Computed values

formula; space group; lab value; functional; net magnetic moment μ [μB/atom]
tetragonal AgBa8; I4/mmm; -; DFT-r2SCAN; 0.0
rock-salt RhH; -; -; DFT-r2SCAN; 0.4
monoclinic NaPuH2F6; P21/c; -; r2SCAN+U; 0.0
MnNi6Al5; Cmmm; -; DFT-r2SCAN; 0.0
trigonal NpKF6; P-31c; -; DFT-r2SCAN; 0.2
Na3Pd3IrO8; C2/m; -; DFT-r2SCAN; 0.0
Fe2CoPdN; P4/mmm; -; DFT-r2SCAN; 1.6
orthorhombic Co5Mn; Cmmm; -; DFT-r2SCAN; 2.1
orthorhombic Ga3Co2Mg3; Pnma; -; DFT-r2SCAN; 0.0
hexagonal PuKO2; P63/mmc; -; DFT-r2SCAN; 1.2
tetragonal CH3CeO7S; P41; -; r2SCAN+U; 0.1
tetragonal Sn2Rh4Ni2B; I4/mmm; -; DFT-r2SCAN; 0.1
tetragonal HgCuRb2F6; I4/mmm; -; DFT-r2SCAN; 0.1
monoclinic IrSr3LiO6; C2/c; -; DFT-r2SCAN; 0.0
hexagonal IrZr3Sc3Te2; P-62m; -; DFT-r2SCAN; 0.1
UPtGa; P-62m; saturation moment per atom 0.4 μB (Fe2P type, polycrystal, 4.2 K, spontaneous moment); DFT-r2SCAN; 0.0